Computed values

Task: estimate the r2SCAN result for vacancy-mediated N diffusion on the O sublattice in zircon-type hafnium silicate (q = +1) (remark: In r2SCAN a form with the empty site further from the guest, or the host further rearranged, lies up to 0.4 eV below the lowest compact form).
Answer: energy barrier for migration along [1 0 0] 2.16 eV, energy of the highest saddle point for an impurity jump 2.11 eV and three-dimensional diffusion barrier (upper limit) 2.62 eV

Q: What does r2SCAN give for the (101) surface of TmAu2 (I4/mmm) (ending in Au over Tm)?
A: The mean in-plane tensile surface stress is 0.3 N/m.

Q: What does r²SCAN with HSE06 band edges give for N on O's site in SrO2 (Pnma) (site 4c at 0.37 0.25 0.57)?
A: The (+/0) CTL above the VBM is 0.57 eV, the (+/0) CTL below the CBM is 3.69 eV, the (0/-) CTL above the VBM is 3.21 eV and the (0/-) CTL below the CBM is 1.04 eV.

Q: What does r2SCAN give for the (010) surface of YAlGe (Cmcm) (ending in Y over Ge)?
A: The mean in-plane tensile surface stress is 0.8 N/m.